Computed values

Formula & Theory & Remark & Result \\
\hline
the gas-phase reaction [Lu(OH)3]2 → 2 Lu(OH)3 & ωB97M-V//PBE0-D3(BJ) & not checked against measurements & enthalpy change of dissociation at 298 K 290.3 kJ mol⁻¹; Gibbs free energy of reaction at 298 K and 1 bar 238 kJ mol⁻¹; Gibbs free energy of reaction at 500 K and 1 bar 200 kJ mol⁻¹; Gibbs free energy of reaction at 700 K and 1 bar 163 kJ mol⁻¹ \\
the gas-phase reaction [Sn(OtBu)2]2 → 2 Sn(OtBu)2 & PBE0-D3(BJ) & not checked against measurements & enthalpy change of dissociation at 298 K 159.2 kJ mol⁻¹; reaction entropy change at 298 K, 1 bar 220 J/(mol K) \\
gas-phase reaction [Sc(SMe)3]2 → 2 Sc(SMe)3 & PBE0-D3(BJ) & not checked against measurements & enthalpy change of dissociation at 298 K 285.5 kJ mol⁻¹; reaction entropy change at 298 K, 1 bar 250 J/(mol K) \\
gas-phase reaction [SrBr2]2 → 2 SrBr2 & ωB97M(2)//PBE0-D3(BJ) & not checked against measurements & enthalpy change of dissociation at 298 K 228.9 kJ mol⁻¹ \\